Within HSE06 ΔSCF on r2SCAN+rVV10 geometries, an N atom (bonded to 2 H and N, and to Hf of the surface; donating an H bond to F; one of 2 alike) of intact adsorbed N2H4 on fluorinated monoclinic HfO2(001) surface with 7.6 bridging F atoms per nm² (coverage 0.95 per nm²) (remark: not checked against measurements; one of several forms of this termination; the surface is metastable, as it has a lower form) is found to have a chemical shift ΔE_b of the nitrogen 1s binding energy relative to nitrogen bonded to 2 hydrogen atoms and to nitrogen in N2H4 vapour of 1.22 eV.

SiH2I2* → SiH2I* + I* on Si-terminated C54-TiSi2(111) with preadsorbed CH3 at 10.3 nm⁻² (1.36 nm² cell) was studied in r2SCAN+rVV10//rev-vdW-DF2 (remark: the same calculation in rev-vdW-DF2 missed its lab check on clean surfaces' barriers; the surface itself rearranges; the layer rearranges into a lower form than its reference; the layer has a lower arrangement that the search missed; counts from the reactant's rearranged layer; may include a further rebuilding of the surface; the barrier may be too low, as DFT didn't follow the whole path), where its activation barrier relative to the adsorbed reactant equals 1.76 eV.

Within r²SCAN, V_O+H near the interface of the Al-doped HfO2/SiO2 stack on Si(001) (0.5 Å into the amorphous SiO2 from interface 2, the first interface of SiO2 with HfO2) (remark: one site in one model; includes a wider rearrangement of the stack; not checked against measurements) is found to have an energy gained by binding H, relative to interstitial H 2.4 Å into a-SiO2, for E_F at the Si valence-band edge of 0.30 eV and a H binding energy (positive if bound) relative to interstitial H 2.4 Å into amorphous SiO2, Fermi level at mid-gap of Si of -0.45 eV.

A Cd atom occupying a Sb lattice site in rhombohedral antimony telluride was studied in r2SCAN+rVV10 with HSE06 band edges (remark: this method missed its lab check), where its upper limit of the stable charge-state range equals 0.00 e and its lowest stable defect charge state equals -1 e.

Within PBEsol on HSE06 geometries, Sb on Hf's site in HfZrO4 in Pc (polar orthorhombic phase, Hf and Zr in alternate (001) planes, charge 0, spin 1/2, about C1 symmetry, nucleus: Sb with 6 O at 2.02 to 2.33 Å, part of the defect and with the most spin) (remark: this charge is never the stable one) is found to have a ¹²¹Sb NQCC of -69.4 MHz and a N↑ − N↓ in the atom's Voronoi cell of 0.296 electrons.

Within transition-state theory on PBEsol with r2SCAN+rVV10's prefactor, one Zr adatom at the A step of Ag(111), the step with a square microfacet (remark: the same calculation in r2SCAN+rVV10 missed its lab check on barriers; the adatom is metastable, as it's lower once it enters or rearranges the surface; functionals disagree on its spin; only a scale, as the barrier is under 3 kT) is found to have a terrace site-to-site jump frequency per path at 25 °C of 4.7e+11 s⁻¹, a terrace site-to-site jump frequency per path at 100 °C of 6e+11 s⁻¹, a terrace site-to-site jump frequency per path at 250 °C of 7.8e+11 s⁻¹ and a terrace site-to-site jump frequency per path at 400 °C of 9e+11 s⁻¹.

The band of the antisymmetric Pt-C stretch of CH3 bonded to Pt (2 modes per cell) at the reacting site after the step Pt(MeCp)Me3 → C9H15Pt* + H* (Pt(MeCp)Me3 dissociates at a C-H bond of the ring's methyl) on Ru(0001) with no preadsorbed species (1.0 nm² cell) was studied in PBEsol (remark: such values missed their lab check in r2SCAN+rVV10; the product may have lower forms), where its harmonic band position averaged over modes with intensities as weights equals 556 cm⁻¹.

Within r²SCAN, a Ga atom (bonded to 4 O; 3.19 Å from the defect) at an O vacancy (charge +2; the missing O was bonded to 2 Ga and 1 Zn; nearest metals Ga at 2.0 Å, Ga at 2.1 Å, Zn at 2.1 Å, Ga at 2.2 Å and Ga at 3.2 Å) in non-crystalline Ga-Zn oxide of metal composition Ga:Zn = 1:1 (remark: not checked against measurements; a learned potential made the glass; includes a lasting rearrangement of the glass; without the cell's charged background, about 0.2 eV higher per unit of positive charge; with the core hole its sign may differ) is found to have a Ga 1s XPS binding energy shift (initial-state approximation) referenced to the mean of all Ga sites in the defect-free film of 0.24 eV and a Ga 1s BE shift (initial state only, same atom, defective minus pristine) of 0.17 eV.

Within r2SCAN ΔSCF on HSE06 geometries, an O atom (bonded to 3 Al at 1.73 to 1.94 Å; 1.9 Å from the defect's centre; 4.2 Å into the amorphous Al2O3 from the interface at the Ga face (0001) of Al0.25Ga0.75N) at an O vacancy (charge 0; 2.7 Å into the amorphous Al2O3 from the interface at the Ga face (0001) of Al0.25Ga0.75N) in a stack of Al2O3-covered Al0.25Ga0.75N(0001) (remark: atoms' shifts narrowly missed their lab check; one small model of the interface; the glass has partly ordered; atoms move off their sites) is found to have an O 1s core-level shift with respect to the mean binding energy in the interior of a-Al2O3 without the defect of -0.59 eV.

Within LAK on r2SCAN geometries, an O atom (bonded to 2 Ga and 1 Zn; 3.53 Å from the defect) at interstitial H (charge -1; as a hydroxyl; nearest metals Zn at 2.3 Å, Ga at 2.4 Å, Zn at 2.9 Å, Ga at 2.9 Å and Ga at 3.1 Å) in non-crystalline Ga-Zn oxide of metal composition Ga:Zn = 2:1 (remark: such values missed their lab check; a learned potential made the glass; metals trap two of the electrons; includes a lasting rearrangement of the glass) is found to have an electric quadrupole coupling constant C_Q of the O-17 nucleus of 5.36 MHz.

Within LAK on r2SCAN geometries, the metal atom (of those within 4 Å) whose 1s level changes most at an O vacancy (charge +2) in non-crystalline In-Zn oxide of metal composition In:Zn = 1:1 (remark: such values missed their lab check; a learned potential made the glass; some sites include a lasting rearrangement of the glass) is found to have a ⁶⁷Zn nuclear quadrupole coupling constant C_Q (mean absolute value, 17 sites with Zn in that position) of 40.0 MHz, a minimum absolute nuclear quadrupole coupling constant C_Q of zinc-67 among 17 sites where that atom is zinc of 10.3 MHz, a 17-site maximum of the magnitude of C_Q = eQV_zz/h for Zn-67 where the atom in question is Zn of 56.0 MHz, a standard deviation (1σ) of the magnitude of the ⁶⁷Zn quadrupolar coupling constant C_Q over 17 Zn sites of 15.9 MHz, a site-averaged ⁶⁷Zn quadrupolar coupling magnitude abs(C_Q) over 7 sites bonded to 3 O of 54.2 MHz and a site-averaged ⁶⁷Zn quadrupolar coupling magnitude abs(C_Q) over 10 sites bonded to 4 O of 30.0 MHz.

a Cl adatom on Au(100) was studied in transition-state theory on r2SCAN+rVV10 (remark: this method missed its lab check on barriers), where its jump rate per path along the easiest diffusion direction at 25 °C equals 1.7e+10 s⁻¹ and its jump rate per path along the easiest diffusion direction at 100 °C equals 4.8e+10 s⁻¹.

thermal ALD of CuAl2 on Al/Cu-terminated θ-CuAl2(101) from [Cu(Me-amd)]2, then Al(N(CH3)2)3, then H2 (doses: 10 Pa for 2 s then 100 Pa for 10 s then 100 Pa for 10 s, with 5 s purges, Me-amd: N,N'-dimethylacetamidinate) was studied in a mean-field microkinetic model on rev-vdW-DF2 (worse than guessing on published processes) (remark: this model missed its lab check; growth from the precursor alone may be false; the precursor already loosens a ligand as it lands; the model has no sink for the precursor's carbon, so any that stays limits growth; saturation is unsure, as dense layers rebuild the surface; unlimited, CVD-like growth from an endless supply of gas, off the film's composition, with solid C favoured; the amount may depend on the film's assumed reach; the co-reactant alone keeps depositing its own metal), where its net growth per cycle of aluminum at a deposition temperature of 400 °C equals 44 atoms/nm² and its net growth per cycle of copper at a deposition temperature of 400 °C equals 68 atoms/nm².

An O atom (bonded to 1 H at 0.99 Å and 2 Al at 1.77 to 1.99 Å; bonded to the added H; 4.1 Å into the amorphous Al2O3 from the interface) at an O vacancy with added H (charge +3; 3.4 Å into the amorphous Al2O3 from the interface) in a stack of Al2O3 on InGaZnO4 (both amorphous) was studied in HSE06 ΔSCF (remark: atoms' shifts narrowly missed their lab check; one small model of the interface; includes a wider rearrangement of the stack; atoms move off their sites; the passivant doesn't stay bonded at the defect), where its O 1s core-level shift with respect to the mean binding energy in the interior of a-Al2O3 without the defect equals 1.52 eV.

Within PBEsol, the vacancy-N pair (V_Al–N_i) in orthorhombic HfAl in Cmcm, #63 (in a hole beside the vacant site) (remark: not checked against measurements; a lower pair with a displaced host atom isn't counted) is found to have a ΔE_f relative to the most stable N site (Hf-rich limit set by E_f = 0 for a native defect) of 1.04 eV, a ΔE_f relative to the most stable N site (Al-rich limit set by E_f = 0 for a native defect) of 2.20 eV and a formation energy relative to the most stable N site, at the midpoint of the chemical potential range of 1.62 eV.

Within r²SCAN, an O atom (bonded to 2 In and 2 Zn; 3.50 Å from the defect) at interstitial H (charge -1; as a hydroxyl; nearest metals Zn at 2.5 Å, Zn at 2.6 Å, In at 2.7 Å, In at 2.8 Å and In at 3.1 Å) in amorphous InGaZnO_x (In/Ga/Zn molar ratio 1/3/6) (remark: not checked against measurements; a learned potential made the glass; metals trap two of the electrons, and in HSE06 such forms are almost never as stable as charge +1; without the cell's charged background, about 0.2 eV higher per unit of positive charge; with the core hole its sign may differ) is found to have an O 1s XPS binding energy shift (initial-state approximation) referenced to the mean of all O sites in the defect-free film of 0.38 eV and an O 1s BE shift (initial state only, same atom, defective minus pristine) of -0.05 eV.